Calculated properties

With r2SCAN+rVV10, we obtain for bare Rh(111) following iodine adsorption, 8.0 × 10¹⁴ cm⁻² I added (cell area 0.75 nm²) (remark: from a provisional projection; r2SCAN+rVV10's magnetism here may be an artefact) an initial-state average ICOHP of the back bonds to Rh left unbroken, for surface Rh that gains 1 added I neighbours of -1.27 eV and a post-modification mean ICOHP of surviving Rh-Rh back bonds at surface Rh bonded to 1 added I of -1.23 eV.